crystal & case & method & remark & effective CN in cation plane 7, counted from the surface toward which the polarization points & effective CN in cation plane 8, counted from the surface toward which the polarization points \\
\hline
freestanding (011)-oriented Hf$_{0.5}$Zr$_{0.5}$O$_2$ thin film 8 cation layers thick, cut from the ferroelectric orthorhombic Pca2_1 phase & polar axis c, Hf and Zr in alternate planes, in-plane lattice relaxed, with areas as cut, bare, faces named by its polarization as cut & r2SCAN+rVV10 & not checked against measurements; the film left that phase as it relaxed, and what it became depends on the search & 6.7 & 5.9 \\
a free-standing (011) film of 8 cation layers cut from polar orthorhombic (Pca21) HfO2 & polar axis c, with 1 × (OH⁻ added on the positive face and H⁺ added on the negative face) per 37 Å² cell & r2SCAN+rVV10 & not checked against measurements & 6.9 & 5.3 \\